DFT results

compound	space group	case	theory	energy of substitution [eV]
MgCd$_{2}$SeTe$_{2}$	#44	indium substituting for cadmium (In$_{\mathrm{Cd}}$) (next to 2 Se and 2 Te), substitution level 1/10	DFT (PBEsol)	0.87